First-principles data

formula; symmetry; theory; remark; enthalpy of mixing ΔH_mix with respect to pure Fd-3m silicon and Fd-3m germanium [meV atom⁻¹]
zinc-blende Si0.5Ge0.5; F-43m, No. 216; PBE0; doubtful: it includes the strain energy of another functional's geometry; 16.00
ordered Si0.75Ge0.25; P-4m2, No. 115; r2SCAN+rVV10; doubtful: it includes the strain energy of another functional's geometry; 9.202